DFT results

compound  system  functional  remark  isotropic ²⁹Si hyperfine parameter A_iso [MHz]  A_dip(²⁹Si) (A∥ = A_iso + 2A_dip) [MHz]
c-Si  (C_Si + Zn_Si) complex, charge 0, spin 1, about C3v symmetry, nucleus: Si with 4 Si at 2.35 to 2.37 Å, 2.35 Å from the atom with the most spin, mean of 3 alike  hybrid DFT (HSE06)  the isotropic part lacks core polarization  4.06  -0.59